Simulation summary

ordered Na₁.₂₅Li₀.₇₅S in Pm, No. 6 was studied in DFT-LDA (remark: doubtful: it includes the strain energy of another functional's geometry), where its ΔH_mix relative to Li₂S (Pnma) and Na₂S (Pnma) equals 6.938 meV atom⁻¹.